Crystal; Case; Method; Remark; Log10 of the net rate per site in s⁻¹, ignoring competing reactions (150 °C); Log10 of the net rate per site in s⁻¹, ignoring competing reactions (250 °C); Log10 of the net rate per site in s⁻¹, ignoring competing reactions (350 °C)
amorphous SiO₂ with 4.1 OH/nm²; "reaction [C2H2N3]* + Ru(EtCp)2 → EtCp* + [C2H2N3]Ru(EtCp) (Ru(EtCp)2 = bis(ethylcyclopentadienyl)ruthenium) at a full inhibitor layer of 1,2,4-triazole (bound by triazole + OH* → C2H2N3* + H2O; 3.4 per nm²), less one molecule per cell,, cell footprint 1.45 nm², gas pressure set to 10 Pa"; transition-state theory on optB88-vdW//r²SCAN+rVV10; "not checked against measurements; a higher saddle may lie on the way; from a constrained structure, not a true saddle; one patch of a glass that a learned potential made; the by-product is still bonded; the slab has a lower form; with estimated vibrations"; -32.9; -27.3; -23.4